Simulation summary

r2SCAN molecular dynamics run on monoclinic HfO₂(1̄11) with oxygen replaced by sulfur at 3.1 per nm², starting from the clean surface, recoil ejection of S from the surface, kick along the outward normal to the S atom, which has 2 S-Hf bonds to the surface and is outermost, 1.31 nm² cell at 0 K, one trajectory after a recoil of 7.964 eV finished: magnetic moment within the S's atomic spheres (at 7.99 fs) = 0.00 μB, magnetic moment within the S's atomic spheres (at 17.16 fs) = 0.00 μB, magnetic moment within the S's atomic spheres (at 26.46 fs) = 0.00 μB, magnetic moment within the S's atomic spheres (at 40.28 fs) = 0.48 μB, magnetic moment within the S's atomic spheres (at 56.77 fs) = 0.75 μB, magnetic moment within the S's atomic spheres (at 74.75 fs) = 0.80 μB